Simulation summary

1. C-type yttria, Cl at an interstitial site: r²SCAN (remark: a lower state may be missing; the guest may have taken a host atom's site) no. of unpaired electrons for defect charge +1 0.0, no. of unpaired electrons for defect charge -1 0.0
2. 1T-hafnium disulfide in P-3m1, trigonal, Al replacing Hf: r2SCAN+rVV10 no. of unpaired electrons for defect charge 0 1, no. of unpaired electrons for defect charge -1 0.0
3. 3C-gallium phosphide, Zr replacing Ga: r²SCAN (remark: the spin is unsure) no. of unpaired electrons for defect charge +1 0.0, no. of unpaired electrons for defect charge 0 1, no. of unpaired electrons for defect charge -1 2, local magnetic moment on the Zr atom in charge state 0, within its PAW sphere 0.52 μ_B, local magnetic moment on the Zr atom in charge state -1, within its PAW sphere 0.84 μ_B
4. argutite (germania), C replacing O: r²SCAN no. of unpaired electrons for defect charge 0 0.0, no. of unpaired electrons for defect charge -1 1, local magnetic moment on the C atom in charge state -1, within its PAW sphere 0.46 μ_B
5. 3C-silicon carbide, Zn replacing C: r²SCAN (remark: the spin is unsure) no. of unpaired electrons for defect charge +4 0.0, no. of unpaired electrons for defect charge +3 1, local magnetic moment on the Zn atom in charge state +3, within its PAW sphere 0.18 μ_B
6. trigonal Te in P3121, interstitial Cr: r2SCAN+rVV10 (remark: a lower state may be missing) no. of unpaired electrons for defect charge +2 4, no. of unpaired electrons for defect charge +1 5, no. of unpaired electrons for defect charge 0 4, local magnetic moment on the Cr atom in charge state +2, within its PAW sphere 3.34 μ_B, local magnetic moment on the Cr atom in charge state +1, within its PAW sphere 3.55 μ_B, local magnetic moment on the Cr atom in charge state 0, within its PAW sphere 3.33 μ_B
7. MgAl2O4 spinel in Fd-3m, Cu on Mg's site: r²SCAN (remark: the spin is unsure) no. of unpaired electrons for defect charge +2 3, no. of unpaired electrons for defect charge +1 2, no. of unpaired electrons for defect charge 0 1, no. of unpaired electrons for defect charge -1 0.0, local magnetic moment on the Cu atom in charge state +2, within its PAW sphere 1.00 μ_B, local magnetic moment on the Cu atom in charge state +1, within its PAW sphere 0.94 μ_B
8. cristobalite-like GeSe2 in I-42d, As on Ge's site: r2SCAN+rVV10 no. of unpaired electrons for defect charge +1 0.0, no. of unpaired electrons for defect charge 0 1, no. of unpaired electrons for defect charge -1 0.0, local magnetic moment on the As atom in charge state 0, within its PAW sphere 0.09 μ_B
9. aluminum antimonide (AlSb) in F-43m, cubic, N replacing Sb: r2SCAN+rVV10 no. of unpaired electrons for defect charge 0 0.0, no. of unpaired electrons for defect charge -1 1, no. of unpaired electrons for defect charge -2 0.0, local magnetic moment on the N atom in charge state -1, within its PAW sphere 0.07 μ_B
10. hawleyite (cadmium sulphide), Ru replacing Cd: r²SCAN (remark: the spin is unsure) no. of unpaired electrons for defect charge +2 0.0, no. of unpaired electrons for defect charge +1 1, local magnetic moment on the Ru atom in charge state +1, within its PAW sphere 0.67 μ_B
11. InAl7N8 in Cm, Ti on In's site, an ordered alloy: r²SCAN no. of unpaired electrons for defect charge +1 0.0, no. of unpaired electrons for defect charge 0 1
12. alpha-SnO in P4/nmm, Ti on Sn's site: r2SCAN+rVV10 (remark: the spin is unsure) no. of unpaired electrons for defect charge +1 1, local magnetic moment on the Ti atom in charge state +1, within its PAW sphere 0.69 μ_B
13. ordered Hf0.5Zr0.5O2 in P21, monoclinic, C replacing Zr, alloy with ordered site occupancies: r²SCAN no. of unpaired electrons for defect charge -4 0.0, local magnetic moment on the C atom in charge state +3, within its PAW sphere 0.00 μ_B, local magnetic moment on the C atom in charge state -3, within its PAW sphere 0.36 μ_B
14. cuprite copper(I) oxide, N at an interstitial site: r²SCAN (remark: the spin is unsure; a lower state may be missing) no. of unpaired electrons for defect charge +1 2, no. of unpaired electrons for defect charge 0 1, no. of unpaired electrons for defect charge -2 1
15. diamond-cubic Ge in Fd-3m, La on Ge's site: r²SCAN no. of unpaired electrons for defect charge +1 0.0, no. of unpaired electrons for defect charge 0 1, no. of unpaired electrons for defect charge -1 0.0, local magnetic moment on the La atom in charge state 0, within its PAW sphere 0.06 μ_B
16. α-quartz silica, Se replacing O: r²SCAN no. of unpaired electrons for defect charge +2 0.0, no. of unpaired electrons for defect charge +1 1, no. of unpaired electrons for defect charge 0 0.0, no. of unpaired electrons for defect charge -2 0.0, local magnetic moment on the Se atom in charge state +1, within its PAW sphere 0.53 μ_B